Computed values

When MnIr4 (I4/m) is calculated with hybrid DFT (HSE06) (remark: not the ground state), the average DOS within approximately ±0.4 eV of the Fermi level is 0.571 states/eV per atom, the degree of spin polarisation around EF is 20.68 % and the highest spin moment of any atom is 4.100 μB. We ran TASK on BaPbWO6 (P312) and found that its calculated direct gap Eg,dir is 2.171 eV. When Na2Al2S3Te (C2) is calculated with DD-PBE0, the calculated E_gap is 4.63 eV. When PtAuNi2Si2 (P3m1) is calculated with DFT (PBEsol), the lowest zone-center optical phonon frequency (negative if imaginary) is 83.63 cm-1, the ab-plane electron-phonon resistivity at 300 K is 12.44 μΩ-cm, the c-axis ρe-ph at 300 K is 25.70 μΩ-cm, the λep is 0.402 and the average distance an electron travels between collisions at 300 K is 9.465 nm. When KTaF6 (R-3) is calculated with rev-vdW-DF2 (remark: doubtful), the electron band mass is 7.29 m_0. We ran PET-MAD-S 1.6 (machine-learned potential) on HfRu2As2 (I4/mmm) and found that its lowest zone-center optical phonon frequency (negative if imaginary) is 54.99 cm-1. When Mg2Zn3S4Te (R3m) ((0001) biaxial strain, ε = +0.75%) is calculated with DFT (PBEsol) (remark: without LO-TO splitting), the highest phonon wavenumber at q = 0 (without LO–TO splitting) is 392 cm-1. We ran WC on YIrAl (P-62m) and found that its average DOS within approximately ±0.2 eV of the Fermi level is 0.710 states/eV per atom. When RbLiSe (P4/nmm) is calculated with rSCAN, the volume per atom is 26.6 Å³/atom. When Zr3S4Te2 (P3m1) is calculated with r2SCAN+D3(BJ), the volume per atom is 25.3 Å³/atom. We ran PET-OMat-S (machine-learned potential) on NaAgSe (F-43m) (remark: without LO-TO splitting) and found that its highest phonon wavenumber at q = 0 (without LO–TO splitting) is 185 cm-1. We ran r2SCAN+SOC on Hf3NbCN3 (Pm-3m) and found that its ΔHf is -1.54 eV per atom.